BeCd3S4 in P-43m, Se replacing S, 1 out of 16; PET-OMat-S (machine-learned potential); substitution energy 0.19 eV
InGa3 in P4mm, Cd substituting for In, 1 in 8; PET-OMat-S (machine-learned potential); substitution energy -0.10 eV
triclinic La2W2O9, Y replacing La (site 1 of 2), 1 out of 4; GGA-PBEsol; substitution energy 0.66 eV
La2TiIr4Ge3 in C222, Co replacing Ir (site 1 of 3), 1 out of 12; r²SCAN; substitution energy 1.03 eV
Mg4La5Ag in P4/mmm, Cu substituting for Ag, 1 in 4; r2SCAN+D3(BJ)-ATM (remark: doubtful: it includes the strain energy of another functional's geometry); substitution energy 0.41 eV
Na2NiGaF7 in Imma, Pb replacing Na (site 1 of 2), 1 out of 8; WC (remark: not the ground state; doubtful: it includes the strain energy of another functional's geometry); substitution energy 2.95 eV
BaYAgTe3 in Cmcm, As substituting for Te (3-fold site), 1 in 18; HSE (remark: doubtful); substitution energy 2.03 eV
pyrite-type lead dioxide, Al replacing Pb, 1 out of 16; PET-OMat-S+D3(BJ) (machine-learned potential); substitution energy -3.23 eV
TiNb3CN3 in Pm-3m, Si replacing C, 1 out of 4; r²SCAN; substitution energy 4.31 eV
stannite Cu2HgSnSe4 in I-42m, Pt replacing Cu, 1 out of 8; r²SCAN; substitution energy 1.33 eV
Y2AuIn8 in Cmmm, Zr replacing Y, 1 out of 6; HSE (remark: doubtful: it includes the strain energy of another functional's geometry); substitution energy 1.32 eV
AgInTe2 (silver indium telluride) in I-42d, Re replacing Ag, 1 out of 10; optB88-vdW (remark: doubtful: it includes the strain energy of another functional's geometry); substitution energy 3.39 eV
BaSrMgIn in F-43m, Zn substituting for Mg, 1 in 8; r²SCAN; substitution energy -0.19 eV
Sc2CoAs in Amm2, P replacing As, 1 out of 6; AM05 (remark: doubtful: it includes the strain energy of another functional's geometry); substitution energy -0.53 eV
CdHgZn2Se4 in P1, Ga substituting for Zn (site 2 of 2), 1 in 8; GGA-PBEsol; substitution energy 0.85 eV
Pd2AuSe3 in P-3m1, Bi replacing Au, 1 out of 6; LDA (remark: doubtful: it includes the strain energy of another functional's geometry); substitution energy -1.15 eV
Sc5GeS5 in C2/m, Se replacing S (site 2 of 3), 1 out of 20; BEEF-vdW (remark: doubtful: it includes the strain energy of another functional's geometry); substitution energy 0.61 eV
Hf2Nb2WC5 in R3m, P replacing C (next to 6 Hf), 1 out of 20; GGA-PBEsol; substitution energy 1.17 eV
BaMgSnAs2 in Cc, Ca replacing Ba, 1 out of 6; MS0 (remark: doubtful: it includes the strain energy of another functional's geometry); substitution energy 0.69 eV
rock-salt zirconium carbide in Fm-3m, Co replacing Zr, 1 out of 16; HSE (remark: doubtful: it includes the strain energy of another functional's geometry); substitution energy 6.16 eV
Pb3O4 (red lead) in P4_2/mbc, Pd replacing Pb (6-fold site), 1 out of 12; SevenNet-l3i5 (machine-learned potential); substitution energy 1.73 eV
Pt3B2 in R-3c, N replacing B, 1 out of 16; MS0 (remark: doubtful: it includes the strain energy of another functional's geometry); substitution energy 4.42 eV
InBiO4 in P2/c, Ga substituting for In, 1 in 4; r²SCAN; substitution energy -0.06 eV
Ru2Al3 in I4/mmm, Mo replacing Ru, 1 out of 10; GGA-PBEsol; substitution energy 1.79 eV